{"compound": "Mg2Si2P3As", "space_group": "C2", "system": "Bi substituting for As, 1 in 8", "method": "DFT (PBEsol)", "ΔE_sub [eV]": 1.29}
{"compound": "AlB3P3As", "space_group": "Pm", "system": "Si substituting for As, 1 in 8", "method": "r2SCAN meta-GGA", "ΔE_sub [eV]": 0.85}
{"compound": "M'-yttrium tantalate", "space_group": "P2/c, no. 13", "system": "substitutional antimony on the tantalum site, 1 in 4", "method": "DFT (PBEsol)", "ΔE_sub [eV]": 5.36}
{"compound": "Ba5In2Sn", "space_group": "Fmmm, no. 69", "system": "substitutional gallium on the tin site, 1 in 4", "method": "PET-OMat-S (machine-learned potential)", "ΔE_sub [eV]": 1.17}
{"compound": "Al6CuNiPt2", "space_group": "Cm, no. 8", "system": "substitutional gold on the platinum site (next to 8 Al, 2 Cu and 1 Pt), 1 in 6", "method": "DFT (PBEsol)", "ΔE_sub [eV]": 1.62}
{"compound": "CGaHf2", "space_group": "R3m, no. 160", "system": "substitutional germanium on the gallium site, 1 in 7", "method": "r2SCAN meta-GGA", "remark": "doubtful", "ΔE_sub [eV]": -0.26}
{"compound": "CaIn2LaPt4", "space_group": "P-6m2, no. 187", "system": "substitutional palladium on the platinum site (next to 3 Ca, 3 In, 1 La and 4 Pt), 1 in 16", "method": "r2SCAN+rVV10", "ΔE_sub [eV]": 0.14}
{"compound": "As2GaIn3Sb2", "space_group": "Amm2, no. 38", "system": "substitutional cadmium on the indium site (site 2 of 2), 1 in 12", "method": "r2SCAN meta-GGA", "ΔE_sub [eV]": 0.76}
{"compound": "In2N7Sc3Y2", "space_group": "R3m, no. 160", "system": "substitutional hafnium on the scandium site (site 3 of 3), 1 in 9", "method": "r2SCAN+SOC", "remark": "doubtful: it includes the strain energy of another functional's geometry", "ΔE_sub [eV]": 0.10}
{"compound": "AgAl4Pd3Y2", "space_group": "C222, no. 21", "system": "substitutional platinum on the palladium site (4-fold site), 1 in 9", "method": "r2SCAN meta-GGA", "ΔE_sub [eV]": -0.62}
{"compound": "BaPtBi", "space_group": "P-6m2", "system": "La substituting for Ba, 1 in 8", "method": "SOGGA", "ΔE_sub [eV]": -0.37}
{"compound": "rhombohedral AlBiO3", "system": "substitutional copper on the bismuth site, 1 in 8", "method": "DFT (PBEsol)", "ΔE_sub [eV]": 3.83}
{"compound": "NiAs-type titanium monoselenide", "system": "substitutional manganese on the titanium site, 1 in 18", "method": "SevenNet-0 (machine-learned potential)", "ΔE_sub [eV]": 1.43}
{"compound": "CuSb3Ti2", "space_group": "P-4m2, no. 115", "system": "substitutional arsenic on the antimony site (5-fold site), 1 in 12", "method": "r2SCAN+SOC", "remark": "doubtful: it includes the strain energy of another functional's geometry", "ΔE_sub [eV]": -0.41}
{"compound": "Co4Si5", "space_group": "P21/m, no. 11", "system": "substitutional iron on the cobalt site (site 1 of 4), 1 in 16", "method": "DFT (PBEsol)", "ΔE_sub [eV]": 0.47}
{"compound": "ordered HgS0.4Te0.6", "space_group": "F222, no. 22", "system": "substitutional iodine on the tellurium site (site 1 of 2), 1 in 9", "method": "DFT-LDA", "ΔE_sub [eV]": -0.18}
{"compound": "Cd3S4Te2Zn3", "space_group": "P3m1, no. 156", "system": "substitutional antimony on the tellurium site (site 2 of 2), 1 in 8", "method": "PET-OMat-S (machine-learned potential)", "ΔE_sub [eV]": 1.44}
{"compound": "GeSi3VW", "space_group": "Amm2, no. 38", "system": "substitutional hafnium on the tungsten site, 1 in 6", "method": "DFT-LDA", "remark": "doubtful: it includes the strain energy of another functional's geometry", "ΔE_sub [eV]": 0.24}
{"compound": "Ca2GaPt2", "space_group": "P-1, no. 2", "system": "substitutional aluminum on the gallium site, 1 in 6", "method": "r2SCAN+SOC", "remark": "doubtful: it includes the strain energy of another functional's geometry", "ΔE_sub [eV]": -0.20}
{"compound": "SrMg2Pt", "space_group": "R3m", "system": "Au substituting for Pt, 1 in 8", "method": "BEEF-vdW", "remark": "doubtful: it includes the strain energy of another functional's geometry", "ΔE_sub [eV]": 0.61}
{"compound": "CuGeRh2", "space_group": "Fm-3m, no. 225", "system": "substitutional iron on the rhodium site, 1 in 16", "method": "r2SCAN meta-GGA", "ΔE_sub [eV]": 1.24}
{"compound": "monoclinic GaTe", "space_group": "C2/m", "system": "Cl substituting for Te (site 3 of 3), 1 in 18", "method": "r2SCAN+D3(BJ)", "remark": "doubtful", "ΔE_sub [eV]": 0.51}
{"compound": "Ga2P4Sr3", "space_group": "C2/c, no. 15", "system": "substitutional indium on the gallium site, 1 in 8", "method": "optB88-vdW", "remark": "doubtful: it includes the strain energy of another functional's geometry", "ΔE_sub [eV]": 0.41}
{"compound": "L12 Ir3V", "system": "substitutional gold on the vanadium site, 1 in 8", "method": "PET-OMat-S (machine-learned potential)", "ΔE_sub [eV]": 3.21}